| formula | symmetry | system | functional | remark | change in rigid work of separation per Ta atom relative to the pure crystal [eV] | rigid-block cohesive strength estimated at the separation of maximum traction in r2SCAN [GPa] | relative change in maximum cleavage stress with respect to the pristine crystal, estimated at the separation where the r²SCAN traction peaks [%] |
|---|---|---|---|---|---|---|---|
| Rh | Fm-3m, #225 | cleavage fracture on a (111) plane decorated with Ta_Rh substitutional defects, tantalum sheet concentration 4.0/nm², equivalent to 1 in every 4 primitive planar cells, neutral supercell, split at an interlayer distance of 2.19 Å | RPBE on rescaled r2SCAN geometries | not checked against measurements; may be of another magnetic state | 0.63 | 31.3 | 5.1 |
| Ir | Fm-3m, #225 | cleavage fracture on a (111) plane decorated with Ta_Ir substitutional defects, tantalum sheet concentration 3.91/nm², equivalent to 1 in every 4 primitive planar cells, neutral supercell, split at an interlayer distance of 2.22 Å | RPBE on rescaled r2SCAN geometries | not checked against measurements | 0.52 | 38.2 | 2.3 |